Calculated properties

With r²SCAN+rVV10, we obtain for the band of the bend of OH bonded to Hf and Zr (the higher in wavenumber of 2 such; one mode per cell) at the reacting site after the step Hf-O-H* + Zr(NMe2)4 → Hf-O-Zr(NMe2)3* + HNMe2 (earlier: HfCl4 binds at O-H and loses Cl as HCl, then H2O replaces the grafted group's Cl with OH, releasing HCl (three times)) on SiO2(101) (α-cristobalite, 4.9 single silanols/nm²) (1.6 nm² supercell) (remark: such values missed their lab check in r2SCAN+rVV10; the product may have lower forms) an ω_harm of 663 cm^-1 and a harmonic vibrational frequency upon H-to-D isotopic substitution of 483 cm^-1.
Calculations on a pair made of a Mg dopant on a Hf site and a C dopant on an O site (Mg_Hf–C_O) in polar orthorhombic hafnium oxide (space group Pca2_1, orthorhombic) (charge +1, at a 3-fold site of O, C1 symmetry, local vibrational mode: the 2nd highest of 2, an asymmetric O-C-O stretch) with RPBE at r²SCAN's lattice (remark: its lab check passed, but had no case like this) yield a harmonic vibrational wavenumber of 877 cm^-1.